| Crystal | Space group | Theory | Result |
|---|---|---|---|
| Sr2BeP2 | Cmc21, No. 36 | DFT-HSE06 | calculated E_g (direct) 1.31 eV; mass density 3.32 g/cm3 |
| Li3Co5O8 | R-3m, No. 166 | r²SCAN+U | calculated E_g (direct) 1.64 eV |